Relaxed structures from a DFT study of the gas-phase oxidative addition RhCl(CO) + Cl2 → RhCl3(CO)

They can include metastable forms and fragments. Learned potentials proposed many of the starting structures.

A free molecule (1 C, 3 Cl, 1 O and 1 Rh atoms, singlet), relaxed in ωB97X-D3(BJ):
6
pbc="F F F"
Rh 0.75 -0.167 0.14
C -0.766 0.816 0.089
O -1.728 1.403 0.041
Cl -0.325 -1.868 -0.751
Cl 1.565 0.626 -1.806
Cl 0.504 -0.811 2.287

A free molecule (1 C, 3 Cl, 1 O and 1 Rh atoms, triplet), relaxed in ωB97X-D3(BJ):
6
pbc="F F F"
Rh 0.397 -0.39 -0.058
C -0.784 1.108 0.22
O -1.541 1.931 0.354
Cl 0.23 -2.494 -0.744
Cl 1.18 0.559 -1.916
Cl 0.518 -0.713 2.144

The reactants' complex (1 C, 3 Cl, 1 O and 1 Rh atoms, triplet), relaxed in ωB97X-D3(BJ):
6
pbc="F F F"
Rh 0.54 0.821 -0.589
C -1.288 1.237 -0.147
O -2.368 1.468 0.122
Cl 2.742 0.454 -1.186
Cl 0.964 -1.582 0.429
Cl -0.59 -2.396 1.373
